{"formula": "cubic Zn3RuBa", "sg": "Pm-3m", "xc": "r²SCAN", "occupation n_5p per Ba atom": 6.0, "mean energy of the filled barium 5p states measured from the Fermi level [eV]": -13.84, "occupation n_4d per Ru atom": 8.3, "mean energy of the filled ruthenium 4d states measured from the Fermi level [eV]": -1.60, "occupation n_3d per Zn atom": 10, "mean energy of the filled zinc 3d states measured from the Fermi level [eV]": -6.82}
{"formula": "tetragonal In2Ag2La", "sg": "I4/mmm", "xc": "r²SCAN", "occupation n_5d per La atom": 2.0, "mean energy of the filled lanthanum 5d states measured from the Fermi level [eV]": -1.84, "occupation n_4f per La atom": 0.1, "mean energy of the filled lanthanum 4f states measured from the Fermi level [eV]": -1.36, "occupation n_4d per Ag atom": 9.7, "mean energy of the filled silver 4d states measured from the Fermi level [eV]": -5.11}